Calculated properties

crystal & space group & case & method & result & observed \\
\hline
SnO2 & P42/mnm & temperature: 300 & Boltzmann equation in PET-MAD, on a structure that the potential relaxed and DFT didn't & share of the lattice thermal conductivity that is tunnelling between modes at 300 K by the Boltzmann equation in a learned potential 0.00 %; share of the heat-carrying phonons' scattering that is by four-phonon collisions at 300 K by the Boltzmann equation in a learned potential 4.0 %; free path beyond which half of the heat is carried at 300 K by the Boltzmann equation in a learned potential 67.4 nm; lattice thermal conductivity along a at 300 K by the Boltzmann equation in a learned potential 37.58 W/(m K); lattice thermal conductivity along b at 300 K by the Boltzmann equation in a learned potential 37.58 W/(m K); lattice thermal conductivity along c at 300 K by the Boltzmann equation in a learned potential 59.71 W/(m K) & thermal conductivity = 55 W/(m K) (rutile, in the basal plane), thermal conductivity = 51.4 W/(m K) (tetragonal, single crystal, along c, 298 K, laser flash) \\
tetragonal beryllium arsenide Be$_3$As$_2$ & P4$_2$/nmc & temperature: 900, bands: hse06, carriers: holes, doping: 19 & derived from AMSET without the carriers' screening of phonons (r2SCAN's bands fitted to HSE06's, with spin-orbit coupling), and from the phonons' Boltzmann equation (r2SCAN) & peak figure of merit with holes at 900 K for the lattice scaled from 300 K 0.51 & - \\
(105) tetragonal intermetallic CaPt$_2$Be$_2$ surface & I4/mmm & - & r2SCAN meta-GGA & surface energy 1.44 J/m² & - \\
tetragonal BaAc$_3$Co$_3$NiC$_8$ & P4$_1$ & - & r2SCAN+rVV10 & volume 14.6 Å³ per atom & - \\
rhombohedral BaZnOTe & R3m & - & rev-vdW-DF2 & volume 25.8 Å³ per atom & - \\
(012) triclinic Tl$_2$NiAs$_4$Se$_8$ surface & P$\bar{1}$ & non-spin-polarized & r2SCAN+rVV10 & surface energy 0.21 J/m² & - \\
rhombohedral ruthenium gallium germanide Ru$_4$GaGe$_3$ & R3 & - & r2SCAN+rVV10 & volume 14.0 Å³ per atom & - \\
NiAl8Ge & P4/mmm & spin-orbit: if heavy & linear response in r2SCAN & electron-phonon coupling λ 0.49 & - \\